amorphous In-Zn oxide (In:Zn = 1:3), metal with a share of the trapped electrons at interstitial H (charge -1; with two electrons trapped on metals)
functional: LAK ΔSCF on r²SCAN geometries
remark: not checked against measurements; a learned potential made the glass; most sites may ionize in a larger cell; some sites include a lasting rearrangement of the glass; most sites are probably less stable than at charge +1
1σ of the Zn 2p CLS (N = 20 sites with Zn as that atom): 0.33 eV

amorphous InGaZnO4, metal with a share of the trapped electrons at an O vacancy holding one H (charge -1; with two electrons trapped on metals)
functional: r²SCAN ΔSCF
remark: not checked against measurements; a learned potential made the glass; some sites may ionize in a larger cell; some sites include a lasting rearrangement of the glass; most sites are probably less stable than at charge +1
1σ of the Zn 2p CLS (N = 27 sites with Zn as that atom): 0.32 eV